First-principles data

The point defect Rh(i) in corundum (alumina) (charge +3, atom: O with 3 Al at 1.86 to 2.08 Å and 1 Rh at 1.95 Å, 1.9 Å from the defect) was studied in HSE06 ΔSCF on r²SCAN geometries (remark: such values missed their lab check), where its core-level O 1s binding-energy shift (relative to the perfect crystal) equals 1.41 eV.
B on Mg's site next to interstitial H in MgO (space group Fm-3m) (charge +2, atom: O with 1 H at 0.98 Å and 5 Mg at 2.14 to 2.19 Å, 1.0 Å from the defect) was studied in r²SCAN ΔSCF (remark: such values missed their lab check), where its core-level O 1s binding-energy shift (relative to the perfect crystal) equals 3.20 eV, its initial-state part of the O 1s shift (relative to the perfect crystal) equals 2.74 eV and its final-state (screening) part of the O 1s shift (relative to the perfect crystal) equals 0.46 eV.
Within RPBE on r²SCAN geometries, slip by 1/6[-1-12] on (111) in ZrC (space group Fm-3m) (remark: not checked against measurements) is found to have a fault energy after the whole slip (relaxed only along the normal) of 2579 mJ/m².
Within DD-r²SCAN, the point defect Te(Si) in c-silicon (N↑ − N↓ equivalent to 1 μB at q = +1 and 0 μB at q = 0) is found to have a transition level above valence band (+1/0) of 0.97 eV and a transition level below conduction band (+1/0) of 0.18 eV. In the lab, Si (Fd-3m) shows a defect level below the conduction band of 198.8 meV (for Te, neutral substitutional donor, ground state 1s(A1)).
the reaction Ti(CH3)Cl(a) → Ti(CH3)(a) + Cl(a) on Al-terminated γ-TiAl(110) was studied in harmonic transition-state theory on rev-vdW-DF2 (remark: this method missed its lab check on barriers), where its log10 of the forward rate constant in s⁻¹ (200 °C) equals 2.5, its log10 of the forward rate constant in s⁻¹ (300 °C) equals 4.3, its log10 of the forward rate constant in s⁻¹ (400 °C) equals 5.5 and its log10 of the backward rate constant in s⁻¹ (300 °C, per site at unit coverages) equals 12.2.
Si on Zr's site next to interstitial H in monoclinic ZrO2 (space group P21/c) (in its lowest form at each charge) was studied in DD-r²SCAN (remark: not checked against measurements), where its lowest principal value of the elastic dipole (positive if it expands the crystal) (charge +1, Fermi level at the valence band top) equals -3.1 eV, its middle principal value of the elastic dipole (positive if it expands the crystal) (charge +1, Fermi level at the valence band top) equals 5.4 eV and its highest principal value of the elastic dipole (positive if it expands the crystal) (charge +1, Fermi level at the valence band top) equals 13.5 eV.
Within rev-vdW-DF2, Ta(NH3)I* → TaI* + NH3* on the N-terminated ε-TaN(10-11) surface (remark: this method missed its lab check) is found to have an activation barrier from the adsorbed reactant of 0.67 eV.
Within PBE0-D3(BJ), gaseous CI3 is found to have a dipole moment of 0.16 D, a HOMO energy of -6.06 eV, a computed HOMO-LUMO gap of 3.30 eV, a zero-point energy of 12.0 kJ/mol, a standard entropy at 298 K of 357 J/(mol K) and a harmonic wavenumber of the strongest infrared band of 721 cm-1.
N on O's site in amorphous In-Ga-Zn oxide (In:Ga:Zn = 5:1:3) (at an O site originally bonded to Zn at 1.91 Å, Zn at 1.98 Å, In at 2.16 Å, In at 2.23 Å) was studied in HSE06 (relaxed in HSE06) (remark: a learned potential made the glass; not checked against measurements, and a related check on crystals missed; the RPA puts such levels lower in energy; one site in one model), where its transition level below conduction band (+1/-1) equals 0.89 eV.
Within transition-state theory on r²SCAN+rVV10, ethanol adsorbed on bare Pt(111) (1.07 nm² cell, gas at 10 Pa) (remark: its electronic state is in doubt) is found to have a log10 of the equilibrium fractional coverage by the intact molecule, ignoring reactions (250 °C) of -4.7.
Within scalar-relativistic CCSD(T), an isolated pair of neutral Ar and Ga atoms (lowest electronic state found, relative to the separate atoms) (remark: not checked against measurements) is found to have an interaction energy (0.4 Å apart) of 1992.4 eV, an interaction energy (0.45 Å apart) of 1466.5 eV, an interaction energy (0.5 Å apart) of 1088.6 eV, an interaction energy (0.6 Å apart) of 586.5 eV, an interaction energy (0.7 Å apart) of 336.1 eV and an interaction energy (0.8 Å apart) of 207.8 eV.
The point defect Cr(Ga) in α-gallium nitride (ground-state configuration in each charge state) was studied in HSEsol (remark: not checked against measurements), where its relaxation volume (charge +1, Fermi level at the valence band top) equals -0.7 Å³, its relaxation volume (charge +1, Fermi level at the conduction band bottom) equals 5.2 Å³, its slope of the formation energy with tensile biaxial strain in the (001) plane (charge +1, Fermi level at the valence band top) equals -24 meV/% and its slope of the formation energy with tensile strain under uniaxial stress along [100] (charge +1, Fermi level at the valence band top) equals -8 meV/%.
Within PBE0-D3(BJ)/SMD//B3LYP-D4, the aqueous oxidation of the Ge-Si bond of Ge(SiH3)(OH)2-SiH3 (a cluster model of SiGe) by H2O2 with HCl (3 further explicit waters, etchant at 1 mol/L, its parts already together, multistep oxidation) (remark: this method missed its lab check) is found to have a Gibbs energy of the reactant complex relative to the separated reactants (25 °C) of -5.6 kJ/mol, a Gibbs energy of the first transition state relative to the separated reactants (Si-O forms, Ge-Si breaks and 2 H transfers, 25 °C) of 78.5 kJ/mol, a Gibbs energy of the intermediate relative to the separated reactants (with the bond broken and nothing in its place, 25 °C) of 15.3 kJ/mol, a Gibbs energy of the second transition state relative to the separated reactants (Ge-O forms, O-O breaks and 2 H transfers, 25 °C) of 64.9 kJ/mol and a Gibbs energy of the product complex relative to the separated reactants (25 °C) of -432.1 kJ/mol.
oxygen vacancy near the a-HfO2/a-InGa3Zn2O8 interface (6.3 Å into the amorphous InGa3Zn2O8 from interface 2, total charge +1, reaction: H in the O vacancy → the vacancy + H on a nearby anion) was studied in r2SCAN meta-GGA (remark: one path at one site in one model; not checked against measurements), where its forward barrier equals 1.24 eV, its reverse barrier equals 1.87 eV and its reaction energy (final less initial state) equals -0.63 eV.
the splitting of surface-bound NO into adsorbed nitrogen and oxygen atoms on Al/Co-terminated CoAl(110) was studied in rev-vdW-DF2 (remark: not checked against measurements), where its reaction energy (each species adsorbed separately) equals -2.22 eV.
SiH2N(C(CH3)(NCH(CH3)2))(CH(CH3)2)* → iPr-amd* + SiH2* on Co(0001) (iPr-amd: N,N'-diisopropylacetamidinate) was studied in harmonic transition-state theory on rev-vdW-DF2 (remark: this method missed its lab check on barriers; the barrier may be far too high, as the path may not begin at the reactant's lowest pose; further bonds break past the saddle), where its log10 of the forward rate constant in s⁻¹ (200 °C) equals 0.7, its log10 of the forward rate constant in s⁻¹ (300 °C) equals 2.6, its log10 of the forward rate constant in s⁻¹ (400 °C) equals 4.0 and its log10 of the backward rate constant in s⁻¹ (300 °C, per site at unit coverages) equals 1.5.
The V(Zn)–Si(Ga) center in InGaZnO4 (IGZO) (space group P2/m, No. 10) (Ga and Zn ordered in rows, charge 0, spin 1/2, about C1 symmetry, nucleus: In with 6 O at 2.10 to 2.28 Å, 4.59 Å from the atom with the most spin) was studied in r²SCAN on HSE06 geometries (remark: this charge is never the stable one; the isotropic part lacks core polarization), where its isotropic ¹¹⁵In hyperfine coupling a equals -29.9 MHz and its axial ¹¹⁵In hyperfine coupling b (A∥ = a + 2b) equals 0.78 MHz.
Within DLPNO-CCSD(T)/CBS//B3LYP-D4 plus ωB97M-V/SMD solvation, the cleavage of the Si–O bond by aqueous OH⁻ in the SiF3-OSiH3 cluster model of SiO2 (with 3 extra explicit water molecules and 1 M etchant, via an associative route) (remark: this method missed its lab check) is found to have a Gibbs energy of the reactant complex relative to the separated reactants (25 °C) of 36.1 kJ/mol, a Gibbs energy of the first intermediate relative to the separated reactants (adduct, 25 °C) of -70.8 kJ/mol, a Gibbs energy of the second transition state relative to the separated reactants (Si-O forms, 25 °C) of -42.8 kJ/mol, a Gibbs energy of the second intermediate relative to the separated reactants (adduct, 25 °C) of -38.2 kJ/mol, a Gibbs energy of the third transition state relative to the separated reactants (2 H transfers, 25 °C) of 7.3 kJ/mol and a Gibbs energy of the third intermediate relative to the separated reactants (adduct, 25 °C) of -16.8 kJ/mol.
Ba-doped m-ZrO2 (P21/c), 6.25 cat% Ba, with 3.12% compensating O vacancies (on a (111) polar-phase template at 0% epitaxial strain, in its own energetically favored orientation, one Zr30Ba2O62 quasirandom configuration) was studied in r²SCAN+rVV10 (remark: the monoclinic phase is strongly distorted), where its effective coordination number of Ba equals 6.5, its mean bond length of Ba equals 2.605 Å, its effective coordination number of Zr equals 6.4, its mean bond length of Zr equals 2.125 Å, its effective coordination number of O equals 3.2 and its mean bond length of O equals 2.124 Å.
A C atom (bonded to 3 H and Al) of intact adsorbed AlMe3 on bare, unpassivated (110) RuAl (surface concentration Γ = 1.00 nm⁻²) was studied in RPBE ΔSCF on r²SCAN+rVV10 geometries (remark: its lab check passed, but had no case like this), where its core-level C 1s binding energy (from the Fermi level, calibrated to one measured line) equals 283.25 eV.
Within r2SCAN meta-GGA, an In atom (bonded to 6 O; 2.38 Å from the defect) at interstitial H (charge -1; as a hydroxyl; nearest metals In at 2.4 Å, In at 2.5 Å, Ga at 2.8 Å, In at 2.9 Å and In at 3.0 Å) in amorphous InGaO_x (In/Ga = 1/1) (remark: not checked against measurements; a learned potential made the glass; it may ionize in a larger cell; metals trap two of the electrons, and in HSE06 such forms are almost never as stable as charge +1; includes a lasting rearrangement of the glass; without the cell's charged background, about 0.2 eV higher per unit of positive charge; with the core hole its sign may differ) is found to have an initial-state In 1s binding-energy shift (relative to its element's mean in the defect-free film) of 0.01 eV and an initial-state In 1s binding-energy shift (relative to the same atom without the defect) of 0.07 eV.
The point defect As(i) in cubic zinc selenide was studied in DD-RSH-CAM (remark: a lower state may be missing; the guest may have taken a host atom's site; this method missed its lab check), where its transition level above valence band (+3/+1) equals 0.65 eV and its transition level below conduction band (+3/+1) equals 2.43 eV.
Within scalar-relativistic r²SCAN, a single gas-phase pair of neutral Mo and Pb atoms (lowest-energy electronic solution found, classical scattering integral over the repulsive part of the pair potential, Pb impact on Mo at rest, energy as E_lab) (remark: not checked against measurements) is found to have a nuclear stopping cross section (at 316 eV) of 791 eV Å², a nuclear stopping cross section (at 948 eV) of 1510 eV Å², a nuclear stopping cross section (at 3159 eV) of 2870 eV Å² and a nuclear stopping cross section (at 9478 eV) of 4800 eV Å².
Bis(cyclopentadienyl)dimethylhafnium adsorbed on a full inhibitor layer of bis(dimethylamino)dimethylsilane (bound by SiMe2(NMe2)2 + H* → SiC4H12N* + C2H7N; 2.1 per nm²) on amorphous SiO2 with 4.1 OH per nm² (1.45 nm² cell) was studied in transition-state theory on HSE06-D3(BJ)//r²SCAN+rVV10 (remark: not checked against measurements; one patch of a glass that a learned potential made; the slab has a lower form; with estimated vibrations), where its Arrhenius activation energy of molecular desorption (250 °C) equals 0.80 eV, its log10 of the rate constant of molecular desorption in s⁻¹ (150 °C) equals 8.2, its log10 of the rate constant of molecular desorption in s⁻¹ (250 °C) equals 10.0 and its log10 of the rate constant of molecular desorption in s⁻¹ (350 °C) equals 11.3.
The V(O)–V(O) center in hexagonal lanthanum oxide (space group P-3m1, No. 164) (charge -2, spin 1, on the O site with 6 La at a mean 2.73 Å and the O site with 4 La at a mean 2.39 Å, about Cs symmetry, nucleus: La with 5 O at 2.35 to 2.88 Å, 3.81 Å from the atom with the most spin, mean of 2 alike) was studied in DD-PBE0 on HSE06 geometries, where its net spin on the atom (in its Voronoi cell) equals 0.170 electrons.
A free-standing 1.83 nm thick (110) film of Al (aluminum) (space group Fm-3m, No. 225) (13 ML thick) was studied in r2SCAN meta-GGA (remark: not checked against measurements), where its excess energy over the bulk crystal (0 K) equals 0.121 eV/atom and its excess energy per nominal surface area (0 K) equals 1.12 J/m².
The reaction Si-C + HCl → Si-Cl + H-C of one molecule with one Si-C bond in CH2-bridged OSG (SiCOH) with CH2 at 25% of the bridging sites (modeled as Si32C16O48H32) (arithmetic mean across 3 typical bonds) was studied in rev-vdW-DF2 on r²SCAN+rVV10 geometries (remark: barely checked against measurements; the glass is a bond-switching model; probably about 0.2 eV too low, to judge by coupled cluster on molecules), where its transition-state energy (relative to the free gas and the empty glass) equals 1.73 eV and its activation barrier (from the molecule's lowest state beside the bond) equals 1.98 eV.
CCHCH2CHCCH2CH2CHO on the (111) surface of iridium was studied in r²SCAN+rVV10//rev-vdW-DF2 (remark: the same calculation in rev-vdW-DF2 missed its lab check), where its formation energy (against CH4(g), H2O(g) and H2(g)) equals 7.09 eV.
Within r²SCAN+rVV10, interstitial H at the coincidence interface of Pnma NiSi(010) with two sheets of graphene (most stable interstitial site, one solute atom per 1.13 nm², matched at 4:21 surface cells, rotated by 12.6°, graphene strained by 2.4% and 1%) (remark: not checked against measurements; an idealized interface, with no sites tried inside the graphene) is found to have a segregation energy from an interstitial site in bulk NiSi (negative if bound) of -1.59 eV.
HfO2:Sr (Pca2₁, 3.12% cation-site substitution, 1.56% of O sites vacant for charge balance) ((111) layer under equibiaxial strain of 0%, one Hf31SrO63 special quasi-random cell, domain-wall-free switching with interchange of spacer and polar sublayers) was studied in r2SCAN meta-GGA (remark: not checked against measurements), where its energy of the reversed state relative to the start, with the dopants left in place equals 20.5 meV per formula unit and its spontaneous polarization (half the charge switched along c) equals 47.8 μC/cm².
Within r2SCAN meta-GGA, the point defect C(O) in cubic dysprosium oxide is found to have a distance from the C atom to its nearest neighbour, O (charge +4) of 1.31 Å, a displacement of the C atom from the lattice site (charge +4) of 2.23 Å, a distance from the C atom to its nearest neighbour, O (charge +3) of 1.40 Å, a displacement of the C atom from the lattice site (charge +3) of 2.18 Å, a distance from the C atom to its nearest neighbour, O (charge +2) of 1.34 Å and a displacement of the C atom from the lattice site (charge +2) of 1.23 Å.
Within DFT (PBEsol), tetragonal (P42/nmc) ZrO2 with La on 6.25% of the cation sites and V on 6.25% of the cation sites (stress-free, one quasi-random Zr28La2V2O64 cell) (remark: the same calculation in r2SCAN+rVV10 missed its lab check) is found to have a mean static permittivity (at fixed strain) of 41.1, a lowest principal static permittivity (at fixed strain) of 26.5, a middle principal static permittivity (at fixed strain) of 46.7 and a highest principal static permittivity (at fixed strain) of 50.0.